Calculated properties

ordered SrS0.5Se0.5 (space group #160) / PET-OMAD-S (machine-learned potential) / energy relative to the P4/mmm phase: 73.37 meV atom⁻¹
RhPt (space group R-3m) / rVV10 (remark: doubtful) / energy relative to the P4/mmm phase: 9.75 meV atom⁻¹